Simulation summary

Within r²SCAN, Sr2Ir2Zn in Immm, #71 is found to have a modulus of elasticity in shear of 33.9 GPa, a modulus of elasticity of 89.2 GPa, a Poisson's coefficient ν of 0.32, a D_calc of 9.12 g/cc, a B of 76.1 GPa and a universal anisotropy index A^U of 0.58.
Within r²SCAN, Ti4CoZn in P4/mmm, #123 is found to have a modulus of elasticity in shear of 68.5 GPa, a modulus of elasticity of 175 GPa, a Poisson's coefficient ν of 0.28, a D_calc of 5.73 g/cc, a B of 130 GPa and a universal anisotropy index A^U of 0.95.
Within r2SCAN+rVV10, CsCr5Te8 in C2/m, #12 is found to have a modulus of elasticity in shear of 22.6 GPa, a modulus of elasticity of 57.2 GPa, a Poisson's coefficient ν of 0.27, a D_calc of 6.10 g/cc, a B of 40.2 GPa and a universal anisotropy index A^U of 0.31.
Sr6Mn3FeO14 in Amm2 was studied in r2SCAN+U, where its modulus of elasticity in shear equals 88.3 GPa, its modulus of elasticity equals 220 GPa, its Poisson's coefficient ν equals 0.25, its D_calc equals 5.50 g/cc, its B equals 145 GPa and its universal anisotropy index A^U equals 0.05.
Within r²SCAN, ordered Hf0.75Ti0.25C in Pm-3m, #221 is found to have a modulus of elasticity in shear of 191 GPa, a modulus of elasticity of 456 GPa, a Poisson's coefficient ν of 0.19, a D_calc of 10.9 g/cc, a B of 245 GPa and a universal anisotropy index A^U of 0.01.
ScHf2NiCu2Al3 in Amm2 was studied in r²SCAN, where its modulus of elasticity in shear equals 70.9 GPa, its modulus of elasticity equals 181 GPa, its Poisson's coefficient ν equals 0.27, its D_calc equals 7.73 g/cc, its B equals 133 GPa and its universal anisotropy index A^U equals 0.84.
Within r²SCAN, ordered ScSe0.2S0.8 in Immm, #71 is found to have a modulus of elasticity in shear of 56.4 GPa, a modulus of elasticity of 143 GPa, a Poisson's coefficient ν of 0.27, a D_calc of 3.94 g/cc, a B of 102 GPa and a universal anisotropy index A^U of 1.5.
Within r²SCAN, Ni3Cu2 in R-3m, #166 is found to have a modulus of elasticity in shear of 84.1 GPa, a modulus of elasticity of 221 GPa, a Poisson's coefficient ν of 0.31, a D_calc of 9.28 g/cc, a B of 194 GPa and a universal anisotropy index A^U of 1.3.
Zr3PdZn3 in Imm2, #44 was studied in r²SCAN, where its modulus of elasticity in shear equals 41.4 GPa, its modulus of elasticity equals 111 GPa, its Poisson's coefficient ν equals 0.34, its D_calc equals 7.53 g/cc, its B equals 113 GPa and its universal anisotropy index A^U equals 0.66.
Within r²SCAN, Gd(HF)(BF4)2F in P21/m, #11 is found to have a modulus of elasticity in shear of 23.1 GPa, a modulus of elasticity of 59.9 GPa, a Poisson's coefficient ν of 0.30, a D_calc of 3.81 g/cc, a B of 48.3 GPa and a universal anisotropy index A^U of 1.1.
La4Pt3Au in Pmm2, #25 was studied in r²SCAN, where its modulus of elasticity in shear equals 19.4 GPa, its modulus of elasticity equals 53.9 GPa, its Poisson's coefficient ν equals 0.39, its D_calc equals 10.7 g/cc, its B equals 84.1 GPa and its universal anisotropy index A^U equals 0.96.
BiB2O4(OH) in P31 was studied in r²SCAN, where its modulus of elasticity in shear equals 51.4 GPa, its modulus of elasticity equals 132 GPa, its Poisson's coefficient ν equals 0.28, its D_calc equals 6.00 g/cc, its B equals 99.8 GPa and its universal anisotropy index A^U equals 0.33.
Ti2Mn4Al3C3 in C2/c, #15 was studied in r²SCAN, where its modulus of elasticity in shear equals 105 GPa, its modulus of elasticity equals 247 GPa, its Poisson's coefficient ν equals 0.17, its D_calc equals 5.02 g/cc, its B equals 126 GPa and its universal anisotropy index A^U equals 0.14.
Within r²SCAN, V2CuZn in Pmma, #51 is found to have a modulus of elasticity in shear of 60.5 GPa, a modulus of elasticity of 161 GPa, a Poisson's coefficient ν of 0.33, a D_calc of 7.45 g/cc, a B of 161 GPa and a universal anisotropy index A^U of 1.5.
HoNiSn in Pnma, #62 was studied in r²SCAN, where its modulus of elasticity in shear equals 47.1 GPa, its modulus of elasticity equals 122 GPa, its Poisson's coefficient ν equals 0.30, its D_calc equals 9.54 g/cc, its B equals 99.5 GPa and its universal anisotropy index A^U equals 0.42.
Na2Cu5Si4O14 in P-1, #2 was studied in r²SCAN, where its modulus of elasticity in shear equals 39.4 GPa, its modulus of elasticity equals 97.6 GPa, its Poisson's coefficient ν equals 0.24, its D_calc equals 3.88 g/cc, its B equals 26.4 GPa and its universal anisotropy index A^U equals 7.6.